We ran PBE0-D3(BJ)//ωB97X-D3(BJ) on the gas-phase dissociative ionization e⁻ + Ru(Me-amd)2 → Ru(Me-amd) + Me-amd⁺ (rearranged) + 2 e⁻ (Me-amd: N,N'-dimethylacetamidinato) (remark: not checked against measurements; a ground state's spin is unsure) and found that its thermodynamic threshold (T = 0 K) is 12.64 eV.
When the gas-phase dissociative ionization e⁻ + AlMe2(NMe2) → AlMe(NMe2)⁺ + CH3 + 2 e⁻ is calculated with B2GP-PLYP-D3(BJ)//ωB97X-D3(BJ) (remark: not checked against measurements), the thermodynamic threshold (T = 0 K) is 9.69 eV.
We ran r²SCAN-D4//ωB97X-D3(BJ) on dissociative ionization of gas-phase AsO2F by electron impact to give AsO2⁺ + F + 2e⁻ (remark: not checked against measurements) and found that its thermodynamic threshold (T = 0 K) is 14.60 eV.
When the gas-phase ion-pair dissociation e⁻ + SnH3F → SnH2F⁺ + H⁻ + e⁻ is calculated with B2GP-PLYP-D3(BJ)//ωB97X-D3(BJ) (remark: not checked against measurements), the thermodynamic threshold (T = 0 K) is 10.64 eV.
When the gas-phase ion-pair formation e⁻ + GeMe3(OH) → GeMe3⁺ + OH⁻ + e⁻ is calculated with ωB97M-V//ωB97X-D3(BJ) (remark: not checked against measurements), the thermodynamic threshold (T = 0 K) is 9.07 eV.
We ran PBE0-D3(BJ)//ωB97X-D3(BJ) on the gas-phase dissociative ionization e⁻ + InMe2(PH3) → InMe(PH3) + CH3⁺ + 2 e⁻ (remark: not checked against measurements) and found that its thermodynamic threshold (T = 0 K) is 11.21 eV.
We ran B2GP-PLYP-D3(BJ)//ωB97X-D3(BJ) on the gas-phase DEA reaction SiF2I + e⁻ → SiFI + F⁻ (remark: not checked against measurements) and found that its thermodynamic threshold (T = 0 K) is 1.32 eV.
We ran r²SCAN-D4//ωB97X-D3(BJ) on the gas-phase dissociative ionization e⁻ + AlMe(nBu) → Al(nBu) + CH3⁺ + 2 e⁻ (remark: not checked against measurements) and found that its thermodynamic threshold (T = 0 K) is 12.22 eV.
When the OH⁻ + TaCl fragmentation channel in DEA to gaseous TaCl(OH) is calculated with ωB97M-V//ωB97X-D3(BJ) (remark: not checked against measurements; includes a large, rough spin-orbit shift; a ground state's spin is unsure), the thermodynamic threshold (T = 0 K) is 3.71 eV.
We ran ωB97M-V//ωB97X-D3(BJ) on the gas-phase dissociative electron attachment e⁻ + Ru(EtCp)Et(CO)2 → RuEt(CO)2⁻ + EtCp (remark: not checked against measurements) and found that its thermodynamic threshold (T = 0 K) is 2.25 eV.
We ran CCSD(T)//ωB97X-D3(BJ) on the gas-phase dissociative ionization e⁻ + TeMe(NHMe) → TeMe⁺ + NHMe + 2 e⁻ (remark: not checked against measurements) and found that its thermodynamic threshold (T = 0 K) is 10.30 eV.
When the gas-phase dissociative ionization e⁻ + Sc(vinyl)Cl2 → ScCl2 + C2H3⁺ + 2 e⁻ is calculated with ωB97M-V//ωB97X-D3(BJ) (remark: not checked against measurements; unsure, as CCSD(T) disagrees), the thermodynamic threshold (T = 0 K) is 11.96 eV.